Computed values

- adsorbed Mo monomer on Cu(110) stretched biaxially by 1.5%: RPBE (remark: not checked against measurements; the adatom is metastable, as it's lower once it enters or rearranges the surface) ΔE_hop, easy direction 0.153 eV, adatom migration barrier for hopping in the second most favorable direction 1.230 eV, adatom–surface atom exchange barrier, Eex 0.177 eV